First-principles data

CoSi2 (Fm-3m), Zn on Si's site, rich limits set by the pure elements or spontaneous vacancies, ignoring other compounds by RPBE on r2SCAN geometries (remark: not checked against measurements) => solution energy (Co-rich, Zn from bulk Zn) 0.60 eV, solution energy (Si-rich, Zn from bulk Zn) 1.21 eV
Nb_i in amorphous Cu50Ta50, optimized from starting points in the largest free-volume pockets, avg. over sites by r²SCAN (remark: not checked against measurements; a learned potential made the glass) => solution energy (against bulk Nb) 0.62 eV
RuTi (Pm-3m), tin on the ruthenium site by r²SCAN (remark: not checked against measurements) => solution energy (against bulk Sn and bulk Ru) 2.11 eV
tungsten carbide (P-6m2), germanium interstitial defect by PBEsol on r2SCAN geometries (remark: not checked against measurements; it pushes an atom of C off its site) => solution energy (against bulk Ge) 8.57 eV
an extra Ag atom in hydrogenated amorphous silicon nitride (SiN:H) with 20% H, charge +2, Fermi level at mid-gap, mean over cells' lowest sites by r2SCAN+rVV10 on r2SCAN geometries (remark: not checked against measurements; the glass is a bond-switching model; charge or spin leaves the guest in some cells; the glass settled further in some cells; the guest binds to a flaw of the glass in some cells) => solution energy (against bulk Ag) 4.01 eV, solution energy (against a free Ag atom) 0.84 eV
NbSi2 (P6222), Ir on Nb's site, rich limits set by the pure elements or spontaneous vacancies, ignoring other compounds by RPBE on r2SCAN geometries (remark: not checked against measurements) => solution energy (Nb-rich, Ir from bulk Ir) 1.18 eV, solution energy (Si-rich, Ir from bulk Ir) -0.40 eV
pentatitanium trisilicide (P63/mcm), magnesium on the titanium site, lowest-energy inequivalent site by PBEsol on r2SCAN geometries (remark: not checked against measurements) => solution energy (against bulk Mg and bulk Ti) 1.43 eV
an extra Sb atom in amorphous AlN, charge 0, mean over cells' lowest sites by r2SCAN+rVV10 on r2SCAN geometries (remark: not checked against measurements; a learned potential made the glass; charge or spin leaves the guest in some cells; the glass settled further in some cells) => solution energy (against bulk Sb) 3.03 eV, solution energy (against a free Sb atom) 0.24 eV
Ir_i in amorphous CaMgSi2O6, net charge +1, Fermi energy at midgap, cell average over ground-state sites by PBEsol on r2SCAN geometries (remark: not checked against measurements; a learned potential made the glass) => solution energy (against bulk Ir) 3.88 eV, solution energy (against a free Ir atom) -4.49 eV
Mg_i in amorphous CaMgSi2O6, charge state 0, averaged over the lowest-energy site in each cell by r²SCAN (remark: not checked against measurements; a learned potential made the glass) => solution energy (against bulk Mg) -0.38 eV, solution energy (against a free Mg atom) -2.09 eV
CNTi2 (I41/amd), F at a vacancy trap on the C sublattice, CN = 6 (Ti) around F, one N moved to an C site, incl. vacancy formation, μ(F) from HF with H2 released, μ(C) from pure C by RPBE on rescaled r2SCAN geometries (remark: not checked against measurements) => solution energy (without zero-point energy) 0.25 eV, solution energy (with zero-point energy from r2SCAN) 0.19 eV
Ru_i in amorphous SrTiO3, net charge +2, Fermi energy at midgap, cell average over ground-state sites by PBEsol on r2SCAN geometries (remark: not checked against measurements; a learned potential made the glass; this method may prefer other sites) => solution energy (against bulk Ru) 2.19 eV, solution energy (against a free Ru atom) -5.58 eV
one extra Ag atom in phosphosilicate glass whose P:Si atomic ratio is 1:8, net charge +2, Fermi energy at midgap, cell average over ground-state sites by PBEsol on r2SCAN geometries (remark: not checked against measurements; the glass is a bond-switching model; charge or spin leaves the guest in some cells) => solution energy (against bulk Ag) 5.14 eV, solution energy (against a free Ag atom) 2.05 eV
amorphous-phase Ta3N5, one He atom, most stable site in a single supercell, center 2.39 Å from the nearest unperturbed host atom, shortest guest–host distance d(He–N) = 2.46 Å by r2SCAN on r2SCAN+rVV10 geometries (remark: not checked against measurements; a learned potential made the glass; bonds of the glass change; counted from a lower form of the glass) => solution energy (from the free gas, negative if bound) 0.37 eV
dimolybdenum carbide (Pbcn), B at a vacancy trap on the Mo sublattice, 1 C and 4 Mo around B, counting Mo vacancy formation relative to pure Mo, B chemical potential set by its α-rhombohedral phase by PBEsol on rescaled r2SCAN geometries (remark: not checked against measurements) => solution energy (without zero-point energy) 2.63 eV
an extra Bi atom in amorphous W50Si20N30, relaxed from the largest voids, mean over sites by r²SCAN (remark: not checked against measurements; a learned potential made the glass) => solution energy (against bulk Bi) 2.44 eV